Computed values

crystal  space group  system  theory  remark  result
NiSi (nickel silicide)  Pnma  slip along [100] on the (010) plane, glide-plane interlayer distance 1.67 Å, b the shortest and c the longest cell axis  RPBE on r2SCAN geometries  not checked against measurements  unstable SFE with out-of-plane relaxation only 1579 mJ/m²
perovskite SrTiO3 with 2 Nb for Ti and 1 Sr vacancy in 8 formula units  -  lowest arrangement found, stress-free, space group P2, pseudocubic axes a ≤ b ≤ c  DFT-LDA  not checked against measurements  length of lattice vector a 3.847 Å; unit-cell dimension b 3.856 Å; length of lattice vector c 3.909 Å; volume per formula unit 58.00 Å³; mean angle subtended at a shared anion by adjacent octahedral cations 168.8 deg; maximum angular distortion of the unit cell from 90° 0.2 deg
MoCl5 adsorbed on amorphous Al2O3 with 7.2 OH per nm²  -  coverage 0.90 per nm², intact  r2SCAN+rVV10  one small patch, and a learned potential made the glass; the surface is metastable, as it has a lower form  total Bader charge summed over the adsorbate atoms, net of nuclear charge -0.19 e; E_vac(after adsorption) − E_vac(before adsorption) 0.75 eV; absolute value of the Hirshfeld magnetic moment on the adsorbate 1.01 Bohr magnetons
α-cristobalite SiO2(101) surface with 4.9 single silanol groups per nm²  -  O atom (in a molecule with no bond to the surface; bonded to H and C; accepting an H bond from O, donating an H bond to O) of intact adsorbed acetylacetone (enol), areal coverage of 0.61 per square nanometer  r2SCAN on r2SCAN+rVV10 geometries  -  net Bader charge of the oxygen atom in the ground state -1.23 e; final-state Bader charge of O, including the core-hole charge -0.73 e; ΔN_Bader of the adsorbate (core-hole state minus ground state, overestimates charge transfer) 0.08
gaseous Ge(OH)(OiPr)  -  name: hydroxo(isopropoxo)germanium  ωB97X-D3(BJ)  -  Hirshfeld atomic charge of Ge 0.38 e; Hirshfeld charge of the hydroxo ligand -0.19 e; isopropoxide ligand charge (Hirshfeld) -0.18 e
silicon (space group Fd-3m) with a substitutional antimony concentration of 1.5×10²¹ atoms/cm³ (3.12 at.%)  -  neutral dopants in a periodic supercell, undoped r2SCAN lattice parameters, without SOC  HSE06 on r2SCAN geometries  not checked against measurements  Fermi energy measured from the bottom of the conduction band in the dopant-free host with as many added electrons and a uniform neutralizing background 0.363 eV
amorphous In-Ga-Zn-O (In:Ga:Zn = 1:3:6)  -  O atom (bonded to 1 In, 1 Ga and 2 Zn; 2.69 Å from the defect) at an O vacancy holding two H (charge +2; as one H on metal and a hydroxyl; the missing O was bonded to 1 In, 1 Ga and 2 Zn; nearest metals Ga at 1.9 Å, Zn at 2.0 Å, Zn at 2.2 Å, In at 3.1 Å and Ga at 3.5 Å)  r²SCAN  not checked against measurements; a learned potential made the glass; without the cell's charged background, about 0.2 eV higher per unit of positive charge; with the core hole its sign may differ  initial-state O 1s core-level binding energy shift relative to the O average in the defect-free film 0.47 eV; initial-state oxygen 1s core-electron binding energy minus that of the same atom without the defect 0.47 eV
Ta  Im-3m  diffusion of interstitial H  PBEsol on rescaled r2SCAN geometries  the same calculation in r2SCAN missed its lab check on activation energies  classical energy barrier to three-dimensional migration (no ZPE) 0.18 eV; 3D diffusion barrier with r2SCAN zero-point correction 0.14 eV
ZrN  Fm-3m  Pt on N's site, rich limits set by the pure elements or spontaneous vacancies, ignoring other compounds  RPBE on r2SCAN geometries  not checked against measurements  heat of solution of bulk platinum at the Zr-rich limit 2.30 eV; heat of solution of bulk platinum at the N-rich limit 4.27 eV
gas-phase dissociative ionization e⁻ + HfCl3(NEt2) → HfCl2(NEt2)⁺ (rearranged) + Cl + 2 e⁻  -  -  r2SCAN-D4//ωB97X-D3(BJ)  not checked against measurements  thermodynamic threshold (T = 0 K) 11.63 eV
H-Si(110) surface with each top Si atom singly terminated  -  etch step (*Si)(*SiH)2SiH + HF(g) → (*SiH)2SiHF + *SiH (HF breaking the Si-Si back bond), A_cell = 1.25 nm²  transition-state theory on HSE06-D3(BJ)//r2SCAN+rVV10 with a CCSD(T) cluster correction  r2SCAN+rVV10 missed its lab check on barriers  log10 of the reaction rate per free site in s⁻¹ from the gas phase at 1 Torr and 25 °C -30.9; log10 of the reaction rate per free site in s⁻¹ from the gas phase at 1 Torr and 250 °C -16.2; log10 of the reaction rate per free site in s⁻¹ from the gas phase at 1 Torr and 600 °C -8.3; log10 k (k in s⁻¹, reaction from the adsorbed state, 25 °C) -24.0
dissociation AlH2(Me-amd)* → AlH2* + Me-amd* on the Ir(111) surface  -  Me-amd: N,N'-dimethylacetamidinate  harmonic transition-state theory on r2SCAN+rVV10//rev-vdW-DF2  the same calculation in rev-vdW-DF2 missed its lab check on barriers; a bond is so stretched that an adsorbate may be little more than its pieces  log10 kf(200 °C) in s⁻¹ 2.7; log10 kf(300 °C) in s⁻¹ 3.9; log10 kf(400 °C) in s⁻¹ 4.8; 300 °C reverse rate constant per site at unit coverages, log10(k/s⁻¹) 9.7
bare W(110)  -  dichlorobis(cyclopentadienyl)hafnium adsorbed on a full inhibitor layer of bis(dimethylamino)dimethylsilane (bound by SiMe2(NMe2)2 → SiC4H12N* + C2H6N*; 1.3 per nm²), less one molecule per cell,, 1.48 nm² cell  transition-state theory on r2SCAN+rVV10  not checked against measurements; with estimated vibrations  Arrhenius activation energy of molecular desorption at 250 °C 2.06 eV; log10 of the frequency factor for molecular desorption in s⁻¹ at 250 °C 18.8; log10 of the rate coefficient for molecular desorption in s⁻¹ at 150 °C -5.9; log10 of the rate coefficient for molecular desorption in s⁻¹ at 250 °C -1.1; log10 of the rate coefficient for molecular desorption in s⁻¹ at 350 °C 2.0
dissociation of adsorbed cyclo[C(CH2CH3)CH2CH2CH2CH] into cyclo[C(CH2CH3)CH2CH2CHCH]* and H* on Mo(110)  -  -  harmonic transition-state theory on rev-vdW-DF2  this method missed its lab check on barriers  log10 kf(200 °C) in s⁻¹ 10.6; log10 kf(300 °C) in s⁻¹ 11.1; log10 kf(400 °C) in s⁻¹ 11.4; 300 °C reverse rate constant per site at unit coverages, log10(k/s⁻¹) 5.1; log10 of the reactive sticking coefficient at 300 °C 0.0
interstitial O2 in low-density a-InGaZnO4 (5.53 g/cm³)  -  void-adjacent site where it sits as triplet O2 in charge state 0, neither O bonded to a metal, EF at the CBM, relative to O2 gas  r²SCAN  a learned potential made the glass; not checked against measurements, and a related check on crystals missed; without dispersion; one site in one model; includes a lasting rearrangement of the glass  formation energy at charge -1 -0.06 eV
an isolated pair of neutral Ne and Ga atoms  -  lowest electronic state found, classical scattering by the repulsive part of the potential, by centre-of-mass energy  scalar-relativistic CCSD(T)  not checked against measurements; less sure, as one determinant describes the pair poorly  σm at 300 eV 1.59 Å²; σm at 1000 eV 0.745 Å²; σm at 3000 eV 0.339 Å²
ferroelectric Pca2_1 Hf0.5Zr0.5O2(001) film sandwiched between Nb(110) electrodes under short-circuit conditions  -  8 cation planes thick, ordered alloy, bcc Nb strained to fit the film, abrupt single-domain model, polarization counted from cubic fluorite, at the interface that the polarization points toward  r2SCAN+rVV10  not checked against measurements; the film reconstructed here  d(outermost film cations–first electrode plane) 2.61 Å; vertical buckling in the electrode's terminating layer at the interface 0.61 Å; areal charge density σ of the nearer electrode half from Bader analysis 2.01 e/nm²; mean QTAIM charge of the outermost O atoms in the film -1.36 e; maximum O–cation rumpling at the film's termination (positive for O outward) 1.08 Å
reaction SiH2BrI(g) + e⁻ → SiH2Br⁺(g) + I(g) + 2e⁻  -  -  r2SCAN-D4//ωB97X-D3(BJ)  not checked against measurements  thermodynamic threshold (T = 0 K) 10.97 eV
pristine Ru(0001)  -  surface Ru atom (bonded to 9 Ru, and to N and Ti of the adsorbate; 0.1 Å above the adsorbate-free surface's top heavy atom; one of 2 alike) beside the adsorbed product of the step Ti(NMe2)3* → Ti(NMe2)2* + NMe2* (earlier: Ti(NMe2)4 dissociates at its bond to NMe2), areal coverage of 0.99 per square nanometer  r2SCAN on r2SCAN+rVV10 geometries  the product may have lower forms  net Bader charge of the ruthenium atom in the ground state 0.11 e; final-state Bader charge of Ru, including the core-hole charge -0.18 e
reaction of ZrF4 with HCOOH to form Zr(HCOO)F3 and HF in the gas phase  -  -  transition-state theory with Eckart tunneling on PW6B95-D3(BJ)//ωB97X-D3(BJ)  the same calculation in ωB97M-V missed its lab check on rates; overstated, as the saddle lies below the reactants  log10 k at 100 °C (high-pressure limit, k in cm³ molecule⁻¹ s⁻¹) -13.6; log10 k at 200 °C (high-pressure limit, k in cm³ molecule⁻¹ s⁻¹) -13.7; log10 k at 300 °C (high-pressure limit, k in cm³ molecule⁻¹ s⁻¹) -13.7; log10 k at 400 °C (high-pressure limit, k in cm³ molecule⁻¹ s⁻¹) -13.7
SrAuIn intermetallic  Pnma  geometry optimized at the r²SCAN level, axis convention b < a < c  LAK + Boltzmann transport with a constant relaxation time  the same calculation in r2SCAN missed its lab check on Hall coefficients for a constant mean free path; the mean Hall coefficient's sign depends on the scattering that is assumed  ordinary Hall coefficient for B ∥ a and ωcτ ≪ 1 at 295 K (RH < 0 for electrons) 8.45 ×10⁻¹⁰ m³/C; normal Hall coefficient at 295 K (low field along b, negative for n-type conduction) -2.54 ×10⁻¹⁰ m³/C; low-field ordinary Hall coefficient RH at 295 K for B ∥ c 4.82 ×10⁻¹⁰ m³/C; ordinary ⟨RH⟩ (295 K, B → 0, orientation average) 3.58 ×10⁻¹⁰ m³/C
gas-phase reaction MoCp2Cl2 → MoCpCl2 + Cp  -  -  a collision-limit estimate on PBE0-D3(BJ) with Lindemann falloff  not checked against measurements; the products need a change of spin  upper-limit log10 k (k in s⁻¹) at 300 °C with 100 Pa of N2 as bath gas 0.2
gas-phase reaction SbCl2(NHtBu) → SbCl2 + NHtBu  -  -  a collision-limit estimate on PBE0-D3(BJ)  not checked against measurements  log10 of the upper-bound first-order rate constant (s⁻¹) in the high-pressure limit at 200 °C -8.4; log10 of the upper-bound first-order rate constant (s⁻¹) in the high-pressure limit at 300 °C -3.5; log10 of the upper-bound first-order rate constant (s⁻¹) in the high-pressure limit at 400 °C 0.0
PtSi (platinum silicide)  Pnma  isolated [010] nanowire with a diameter of 0.86 nm, made, 14-atom Pt7Si7 repeat unit, axial transport at 300 K  PBEsol + non-self-consistent spin-orbit coupling on rescaled r2SCAN geometries  not checked against measurements; partly reconstructed from the ideal cut  G_ball 3.12 G₀; specific ballistic conductance Gb/A 0.417 ×10¹⁵ S/m²; ballistic conductance per area normalized to the bulk value 1.02; σ/σ_bulk in the constant relaxation time approximation with τ = τ_bulk 0.638